Calculated properties

Q: What does SevenNet-0 (machine-learned potential) give for a (10-10)-oriented Ti3Mo3Al2 surface (R32) (4.1 Å thick film)?
A: The γ_surf is 2.1 J/m².

Q: What does mBEEF give for SrHOI (Pnma) (remark: doubtful: it includes the strain energy of another functional's geometry)?
A: The ΔHf is -2.1 eV per atom.

Task: estimate the BEEF-vdW result for a neutral gallium vacancy (V_Ga) (site 1 of 3) in Y2RuPt3Ga4 (P-4m2) (relative to the pure elements, supercell of 30 atoms) (remark: doubtful: it includes the strain energy of another functional's geometry).
Answer: defect formation energy 0.5 eV

Task: estimate the MACE-MPA-0 (machine-learned potential) result for a neutral oxygen vacancy (V_O) (site 3 of 3) in γ-K2CO3 (relative to the pure elements, supercell of 24 atoms) (remark: doubtful: it relaxed to a cell whose proportions differ from the given one's by over 8%).
Answer: defect formation energy 5.3 eV